First-principles data

compound	space group	case	functional	remark	formation energy [eV]
ordered Rb₂S₀.₅Se₀.₅	P4/mmm	neutral Vac_S defect, relative to the pure elements, supercell of 48 atoms	HSE06	-	3.91
ordered Mg₀.₁₂₅Zn₀.₈₇₅O	Cm	neutral Vac_Zn defect (site 3 of 7), relative to the pure elements, supercell of 32 atoms	PBEsol	-	5.56
As₅Te₇I	P1	neutral Vac_As defect (site 4 of 5), relative to the pure elements, supercell of 26 atoms	r2SCAN+D3(BJ)	-	1.82
Cu2ZnSnO4	C2/m	neutral Zn vacancy, 32-atom cell, from the pure elements	HSE06	doubtful: it includes the strain energy of another functional's geometry	4.59